Simulation summary

We ran r2SCAN meta-GGA on Al5Cu4Rh (P4/m, no. 83) and found that its resistivity from phonons at 300 K (in the basal plane) is 9.771 μΩ cm, its resistivity from phonons at 300 K (along c) is 8.964 μΩ cm, its electron-phonon coupling constant λ is 0.307 and its electrons' mean free path at 300 K is 17.07 nm.
We ran r2SCAN meta-GGA on Ti2InN (R3m) and found that its resistivity from phonons at 300 K (in the basal plane) is 26.91 μΩ cm, its resistivity from phonons at 300 K (along c) is 73.73 μΩ cm, its electron-phonon coupling constant λ is 0.420 and its electrons' mean free path at 300 K is 5.461 nm.
When AgAl2Au2La (P-3m1, no. 164) (on the lattice of SrAu2AgAl2) is calculated with DFT (PBEsol), the resistivity from phonons at 300 K (in the basal plane) is 18.56 μΩ cm, the resistivity from phonons at 300 K (along c) is 65.33 μΩ cm, the electron-phonon coupling constant λ is 0.542 and the electrons' mean free path at 300 K is 6.252 nm.
We ran r2SCAN meta-GGA on Au2BaNi (R-3m, no. 166) and found that its resistivity from phonons at 300 K (in the basal plane) is 12.40 μΩ cm, its resistivity from phonons at 300 K (along c) is 89.19 μΩ cm, its electron-phonon coupling constant λ is 0.265 and its electrons' mean free path at 300 K is 8.753 nm.
When Pd2NiSi6 (P-3m1) is calculated with r2SCAN meta-GGA, the resistivity from phonons at 300 K (in the basal plane) is 22.57 μΩ cm, the resistivity from phonons at 300 K (along c) is 31.23 μΩ cm, the electron-phonon coupling constant λ is 0.529 and the electrons' mean free path at 300 K is 6.441 nm.
When α-AuTi is calculated with DFT (PBEsol), the resistivity from phonons at 300 K (in the basal plane) is 12.46 μΩ cm, the resistivity from phonons at 300 K (along c) is 29.66 μΩ cm, the electron-phonon coupling constant λ is 0.228 and the electrons' mean free path at 300 K is 9.159 nm.
We ran r2SCAN meta-GGA on Si2TiW (P4mm, no. 99) and found that its resistivity from phonons at 300 K (in the basal plane) is 12.07 μΩ cm, its resistivity from phonons at 300 K (along c) is 30.27 μΩ cm, its electron-phonon coupling constant λ is 0.403 and its electrons' mean free path at 300 K is 7.851 nm.
When Ru2Cu (P63/mmc) is calculated with DFT (PBEsol), the resistivity from phonons at 300 K (in the basal plane) is 17.00 μΩ cm, the resistivity from phonons at 300 K (along c) is 24.76 μΩ cm, the electron-phonon coupling constant λ is 0.706 and the electrons' mean free path at 300 K is 3.452 nm.